DFT results

Calculations on a Cl atom (bonded to Si of the surface) of reacted BCl3 (split into BCl2 (on Si) and Cl (on Si)) on clean Si(100)-p(2×2) surface with asymmetric dimers (adsorbed at a surface density of 0.85 × 10¹⁴ per cm²) with r2SCAN+rVV10 (remark: other products may be lower) yield a length of the Cl-Si bond to the substrate of 2.08 Å and a vertical position with respect to the top non-H surface atom prior to adsorption of 1.6 Å.